Task: estimate the r2SCAN+D3(BJ) result for the Vac(Sb)[0] defect (next to 1 Se and 5 Te) in triclinic Sb2SeTe2 (P-1) (30-atom cell, from the pure elements).
Answer: formation enthalpy 1.6 eV

Task: estimate the PBEsol result for the Ca(i)[0] defect in hexagonal Ca3Sn (P6_3/m) (24-atom cell, Ca-rich).
Answer: formation enthalpy 3.1 eV

Task: estimate the AM05 result for a neutral Ga-on-In antisite (site 4 of 4) in In4Ga3P6As (Cm) (42-atom cell, from the pure elements) (remark: doubtful: it includes the strain energy of another functional's geometry).
Answer: formation enthalpy -0.4 eV

Q: What does r²SCAN give for the Mn(Ga)[0] defect in cubic WMn2Ga (Fm-3m) (32-atom cell, from the pure elements) (remark: doubtful)?
A: The formation enthalpy is 0.7 eV.